HSE06 on r2SCAN geometries run on non-crystalline Ga-Zn oxide of metal composition Ga:Zn = 2:1, O atom (bonded to 1 Ga and 2 Zn at 1.80 to 1.90 Å), sample 4, generated by quenching, no defect introduced (remark: such values missed their lab check; a learned potential made the glass) finished: ¹⁷O quadrupolar coupling constant C_Q = 5.42 MHz